Calculated properties

Crystal & System & Theory & Nearest-neighbour Cr–Se distance, charge state -1 [angstrom] \\
\hline
alpha-GeSe & point defect Cr$_{\mathrm{i}}$ & DD-RSH-CAM & 2.46 \\